Simulation summary

At the HSE06 ΔSCF level, an O atom (bonded to 1 H at 0.97 Å and 1 Si at 1.58 Å with an angle of 128°; bonded to the added H; 4.2 Å into the amorphous SiO2 from the interface) at an O vacancy with added H (charge +3; 4.6 Å into the amorphous SiO2 from the interface) in a stack of amorphous SiO2 on amorphous InGaZnO4 (model 2) (remark: atoms' shifts narrowly missed their lab check; one small model of the interface; includes a wider rearrangement of the stack; atoms move off their sites; the passivant doesn't stay bonded at the defect) shows a defect-induced shift in the O 1s binding energy of the same atom of 1.83 eV.